Simulation summary

r²SCAN+rVV10 shifted to the HSE06 gap gives SnOF₂ (space group Pca2₁) a long-wavelength limit of the optical refractive index n∞ of 1.70, an ε_inf of 2.90, a refractive index at 589 nm of 1.73, an optical anisotropy Δn in the long-wavelength limit of 0.009, a refractive-index anisotropy at 589 nm of 0.009 and an Abbe coefficient of 38.
r2SCAN predicts that RbK₂YbV₂O₈ (space group P-3m1) has a net magnetic moment μ of 0.07 μB per atom.
r²SCAN+rVV10 gives Rb₃Mg₂Cl₇ (space group I4/mmm) a modulus of rigidity of 13.9 GPa, a modulus of elasticity of 36.0 GPa, a Poisson ratio of 0.30, a crystal density of 2.87 g/cm³, a bulk modulus under hydrostatic loading of 30.0 GPa and a universal anisotropy index A^U of 1.0.
r²SCAN+rVV10 predicts that C₁₂H₂₁NO₃S (space group P2₁) has a nearest-neighbour H–O distance of 1.01 Å, a nearest-neighbour H–N distance of 1.02 Å, a nearest-neighbour C–H distance of 1.09 Å, a nearest-neighbour C–O distance of 1.22 Å, a nearest-neighbour C–C distance of 1.50 Å and a nearest-neighbour O–S distance of 1.51 Å.
r2SCAN predicts that In₁₀GaSn₄ (space group I4/m) has an electronic density of states at the Fermi level N(EF) of 0.26 per eV per atom.
r2SCAN predicts that LaIr2Al2 (space group I4/mmm) has a calculated band gap in the presence of spin-orbit coupling of 0.00 eV.
r2SCAN predicts that Hf₂MnFeIr₂Al₂ (space group P-4m2) has a magnitude of ms(Mn) with SOC of 3.70 Bohr magnetons, a magnitude of ms(Fe) with SOC of 2.04 Bohr magnetons and a net μ_spin (SOC) of 2.08 μB per formula unit.
r2SCAN predicts that La₃Ag₂In (space group P-3m1) has a modulus of rigidity of 15.0 GPa, a modulus of elasticity of 40.9 GPa, a Poisson ratio of 0.37, a crystal density of 7.13 g/cm³, a bulk modulus under hydrostatic loading of 51.4 GPa and a universal anisotropy index A^U of 1.7.
r2SCAN predicts that Rh₄SiSb₃ (space group Pm) has an average Bader volume of Rh of 17.4 Å3, an average Bader volume of Si of 13.3 Å3 and an average Bader volume of Sb of 19.0 Å3.
r2SCAN gives CuZn₂MnS₄ (space group I-42m) a mean atomic volume of 19.3 Å³/atom.
r²SCAN shifted to the HSE06 gap gives K3CaZn2F9 (space group P-3m1) a long-wavelength limit of the optical refractive index n∞ of 1.44, an ε_inf of 2.09, a refractive index at 589 nm of 1.45, an optical anisotropy Δn in the long-wavelength limit of 0.001, a refractive-index anisotropy at 589 nm of 0.001 and an Abbe coefficient of 100.
HSE06 gives P₂Te (space group C2/m) a calculated band gap in the presence of spin-orbit coupling of 0.00 eV.
r2SCAN predicts that Sr2IrPdIn4 (space group Amm2) has a modulus of rigidity of 28.3 GPa, a modulus of elasticity of 72.8 GPa, a Poisson ratio of 0.28, a crystal density of 7.91 g/cm³, a bulk modulus under hydrostatic loading of 53.0 GPa and a universal anisotropy index A^U of 0.94.
r²SCAN+rVV10 gives C₁₄H₁₀ClN₃Pt (space group C2/c) a formation enthalpy of -0.01 eV per atom.
r²SCAN+U gives Sr₃Co₂TiO₉ (space group C2) a formation enthalpy of -2.40 eV per atom.
r2SCAN gives Hf₂NiRu (space group P4/mmm) an average Bader charge of Hf of 1.49 e, an average Bader charge of Ni of -1.33 e and an average Bader charge of Ru of -1.65 e.